At the HSE06 level, interstitial O near the a-HfO$_2$/a-In$_2$O$_3$ interface (0.3 Å from interface 2 in a-HfO$_2$, coordinated by 1 Hf and 2 O in the +2 charge state and by 3 Hf in the -2 charge state) (remark: one site in one model; includes a wider rearrangement of the stack; its depth differs with its charge; this method missed its lab check) shows a transition level above valence band of amorphous In2O3 (0/-2) of 1.79 eV, a transition level below conduction band of amorphous In2O3 (0/-2) of 0.25 eV, a transition level above valence band of amorphous HfO2 (0/-2) of 1.79 eV and a transition level below conduction band of amorphous HfO2 (0/-2) of 3.76 eV.